Computed values

With DFT (PBEsol), we obtain for monoclinic Ge2SeSO6 (Pm) an average volume per atom of 15.6 Å³/atom. With PET-OMAD-S (machine-learned potential), we obtain for monoclinic Sc7InN8 (P2/m) (-1.2% axial strain in the [001] direction) an average volume per atom of 11.2 Å³/atom. Calculations on trigonal Ag2Pb3 (P-3m1) with PET-OMat-S (machine-learned potential) yield a Hill-averaged shear modulus GH of 7.77 GPa, an aggregate Young's modulus Y (VRH) of 22.02 GPa, an elastic constant C11 of 54.42 GPa, an elastic constant C12 of 41.07 GPa, an elastic constant C13 of 37.13 GPa and an elastic constant C33 of 61.09 GPa. Calculations on Ni2GeSi (Pmn21) (+3% uniaxial strain along [100]) with DFT (PBE) yield a D(E) averaged from about 0.2 eV below to about 0.2 eV above EF of 0.274 states/eV per atom, an energy difference ΔE with respect to the unstrained lattice of 3.801 meV/atom and a uniaxial normal stress (compression negative) of 2.933 GPa. With DFT (PBEsol), we obtain for In2GaP2Sb (P3m1) (+1.5% shear strain between [0001] and [11-20]) an energy difference ΔE with respect to the unstrained lattice of 0.472 meV/atom and a σ_shear of 0.381 GPa. With DFT (PBEsol), we obtain for cubic FeAu7 (Im-3m) a D(E) averaged from about 0.2 eV below to about 0.2 eV above EF of 0.827 states/eV per atom, a spin polarization ratio near the Fermi energy of -55.59 % and a maximum spin magnetic moment on a single atom of 3.126 μB. Calculations on trigonal TiSiC2 (P3m1) with DFT (PBEsol) yield an E_form of -0.11 eV/atom. With DFT (PBEsol), we obtain for orthorhombic Pt3Zn3Sn2 (Pmm2) ((010) in-plane biaxial strain of +2%) an a-axis length of 4.169 Å, a b of 5.602 Å, a length of lattice vector c of 5.859 Å, a density of 12.37 g cm⁻³, a mean nearest-neighbor separation of 2.641 Å and a shortest Sn nearest-neighbour distance of 2.801 Å. Calculations on Sn2ScTaO6 (Fm-3m) (at 10 GPa) with hybrid DFT (HSE06) yield a theoretical bandgap energy of 2.71 eV. With DFT (r2SCAN), we obtain for rhombohedral Pt3CoAl4 (R3) an E_form of -0.89 eV/atom. With PET-MAD-S 1.6 (machine-learned potential), we obtain for monoclinic Hg3Zn5Se8 (Pm) ((001) in-plane biaxial strain of +1%) an average volume per atom of 25.5 Å³/atom. With DFT (PBE), we obtain for PtNi3GeSi3 (Pm) a D(E) averaged from about 0.2 eV below to about 0.2 eV above EF of 0.288 states/eV per atom. With DFT-LDA, we obtain for CsCl-type ZnRh an average volume per atom of 12.8 Å³/atom. With DFT-LDA, we obtain for defect chalcopyrite ZnAl2Se4 (remark: without LO-TO splitting) a top zone-centre optical mode of 382 cm^-1. Calculations on triclinic CuV2O6 (P-1) ((010) in-plane biaxial strain of -0.75%) with DFT (PBEsol) (remark: doubtful) yield an average of the two in-plane principal stresses (tension taken as positive) of -1.607 GPa. With SevenNet-0 (machine-learned potential), we obtain for Rb2Sn2O3 (R-3m) (+1% biaxial strain in the (0001) plane, other dimensions held) an energy difference ΔE with respect to the unstrained lattice of 1.156 meV/atom and an average of the two in-plane principal stresses (tension taken as positive) of 0.738 GPa. With DFT (PBEsol), we obtain for orthorhombic Ti3MoCN3 (Amm2) ((001) in-plane biaxial strain of -2%) an average volume per atom of 9.3 Å³/atom. Calculations on rhombohedral BiFe2AlO6 (R3) with hybrid DFT (HSE06) yield a theoretical bandgap energy of 2.61 eV. Calculations on monoclinic Fe5Ni2 (C2/m) ((001) in-plane biaxial strain of -2.4%) with DFT (PBE) (remark: doubtful) yield an energy difference ΔE with respect to the unstrained lattice of 16.11 meV/atom. Calculations on cubic Pt (Im-3m) with PBE+SOC yield a D(E) averaged from about 0.2 eV below to about 0.2 eV above EF of 1.029 states/eV per atom and an average band velocity magnitude at EF of 5.746 10⁵ m/s. Calculations on MgZnO2 (P3m1) (-1.2% biaxial strain in the (0001) plane) with DFT (PBEsol) yield a strain along the (0001) plane normal of 0.895 %. Calculations on orthorhombic W2IrPt (Pmm2) with DFT-LDA yield a D(E) averaged from about 0.2 eV below to about 0.2 eV above EF of 0.493 states/eV per atom and an average band velocity magnitude at EF of 5.402 10⁵ m/s. Calculations on cubic V3Al (Pm-3n) with DFT (PBE) yield a density of 5.372 g cm⁻³, a mean nearest-neighbor separation of 2.475 Å, an a-axis length of 4.808 Å and a mean distance d_avg of the 12 nearest atoms from the Al site of 2.688 Å. Measurements on it find a = 4.829 Å (A15). Calculations on orthorhombic Sn2WMoS8 (Pmm2) (-3% axial strain in the [100] direction) with PBE+D3(BJ) yield an a-axis length of 3.266 Å, a b of 11.13 Å, a length of lattice vector c of 6.418 Å, a density of 5.505 g cm⁻³, a mean nearest-neighbor separation of 2.438 Å and a shortest Mo nearest-neighbour distance of 2.374 Å.